Calculated properties

Calculations on the band of the O-H stretch of hydrogen-bonded OH bonded to Si (the lower in wavenumber of 2 such; one mode per cell) at the reacting site after the step O-H* + SiH3(NiPr2) → O-SiH3* + HNiPr2 on amorphous SiO2 with 4.1 OH per nm² (1.5 nm² cell) with DFT (PBEsol) (remark: one small patch, and a learned potential made the glass; the product may have lower forms) yield a mean bond distance of the stretching bonds of 1.001 angstrom. Calculations on the band of the Ge-O stretch of OH bonded to Ge (2 modes per cell) at the reacting site before the step O-H* + Hf(NMe2)4 → O-Hf(NMe2)3* + HNMe2 on 2×1-reconstructed (100) face of germanium with each row consisting of identically oriented OH–Ge–Ge–H dimers (simulation cell of 1.3 nm²) with r2SCAN+rVV10 yield a mean bond distance of the stretching bonds of 1.805 angstrom and an axial component of the bond's Cartesian interatomic force constant of 18.8 eV/Å². Calculations on the band of the Si-Si stretch of Si bonded to three C and Si (mixed with the motion of the slab's own bonds; one mode per cell) at the reacting site after the step Si-H* + SiMe3Cl → Si-SiMe3* + HCl on Si(100)-(2×1), with one H on each dimer atom (1.2 nm² cell) with rev-vdW-DF2 (remark: the product may have lower forms) yield a mean bond distance of the stretching bonds of 2.375 angstrom. With r2SCAN+rVV10, we obtain for the band of the C-H stretch of CH3 bonded to N (the higher in wavenumber of 2 such; 2 modes per cell) at the reacting site before the step NMe2* + H* → HNMe2 (earlier: HNMe2 dissociates at a bond to H) on Ru(0001) (clean) (simulation cell of 1.0 nm²) a mean bond distance of the stretching bonds of 1.099 angstrom and an axial component of the bond's Cartesian interatomic force constant of 28.4 eV/Å².